First-principles data

At the r2SCAN level, interstitial Be in ZrTi5N4 (C2/m) shows an interstitial beryllium binding energy of -1.07 eV, an effective volume of one added beryllium atom of 7.9 Å3 and a Be-induced change in net cell magnetic moment (one atom added) of 0.00 Bohr magnetons. According to r²SCAN+rVV10, MgGa2GeN4 (Pmn21) has a formation energy per atom of -0.75 eV/atom. Experimentally, SrTiO3 (Pm-3m) has a band gap of 3.2 eV (298 K). At the DD-RSH-CAM with spin-orbit coupling level, cubic strontium titanate shows a calculated energy gap of 4.32 eV. According to r²SCAN+U, cubic Sr$_2$MnTiO$_6$ (Fm$\bar{3}$m, no. 225) has a saturation magnetisation μ_0M_s of 0.00 T. At the r2SCAN level, a (01$\bar{1}$1) slab of trigonal TiTaN (P3m1, no. 156) (remark: on the TaN side of (01−11), O next to Ta, H to Ta and Ti) shows a DFT-r2SCAN energy of side-by-side H$_2$O dissociation products of -2.72 eV. According to r²SCAN+rVV10, spinel La$_2$CdSe$_4$ has an atomic volume of 32.0 Å^3/atom. According to r2SCAN, rhombohedral Fe$_3$NiSi (R3m, no. 160) has a D$_{calc}$ of 7.52 g/cc, a signed distance to the hull of all other phases (positive above) of 58 meV per atom, an atomisation energy per atom of 4.86 eV/atom and a DOS(E$_F$) of 0.71 per eV per atom. At the r2SCAN level, full-Heusler Co$_2$MnAl shows a minimum site-exchange energy of two unlike atoms of 0.04 eV.